Tl2SnSe3 [P-1, No. 2], in the K2SnSe3 lattice
functional: PBE
remark: doubtful
harmonic mean of the directional hole effective masses: 0.469 m₀

CSiO4 [F-43m, No. 216]
functional: PW91
remark: doubtful
harmonic mean of the directional hole effective masses: 1.457 m₀

γ-Si3N4 [Fd-3m, No. 227], +2.4% equibiaxial strain in (001)
functional: GFN1-xTB (tight binding)
harmonic mean of the directional hole effective masses: 0.855 m₀
energy relative to the unstrained structure: 15.78 meV/atom
half-trace of the in-plane stress tensor (compression negative): 11.22 GPa

ScSbSe2Te [R3m, No. 160]
functional: LDA
harmonic mean of the directional hole effective masses: 0.435 m₀

NaBaZrBiO6 [P4/nmm, No. 129], uniaxially strained by -1% along [110]
functional: PBE
remark: doubtful
harmonic mean of the directional hole effective masses: 1.463 m₀

Al3Nb3N8 [Pm, No. 6], in the Al3V3N8 lattice
functional: PBEsol
harmonic mean of the directional hole effective masses: 1.284 m₀

CdMg3S3Te [P3m1, No. 156], -1% equibiaxial strain in (0001)
functional: PBEsol
harmonic mean of the directional hole effective masses: 0.436 m₀
energy relative to the unstrained structure: 1.415 meV/atom
half-trace of the in-plane stress tensor (compression negative): -0.845 GPa

In2YAlN4 [I-42m]
functional: vdW-DF-cx
remark: doubtful
harmonic mean of the directional hole effective masses: 1.711 m₀

Li2PdSe2 [Immm, No. 71]
functional: LDA
remark: doubtful: the gap is so narrow that the bands may be inverted
harmonic mean of the directional hole effective masses: 1.184 m₀

CdS [P63mc, No. 186], +1% (10-10) biaxial strain, out-of-plane dimension fixed
functional: GLLB-SC
harmonic mean of the directional hole effective masses: 0.408 m₀
lab value: unstrained CdS (wurtzite, P63mc): hole mass = 0.8 m_e

InGaSSe [P-6m2, No. 187]
functional: PBEsol+D3(BJ)
harmonic mean of the directional hole effective masses: 0.192 m₀

SrCaTi2O6 [P4mm, No. 99]
functional: PBEsol
remark: doubtful
harmonic mean of the directional hole effective masses: 1.347 m₀